Simulation summary

We ran r2SCAN meta-GGA on Nb5RuPt4 (P4/mmm) and found that its Nb–Ru nearest-neighbor distance is 2.75 Å, its closest Nb–Nb contact distance is 2.82 Å and its closest Pt–Pt contact distance is 2.82 Å.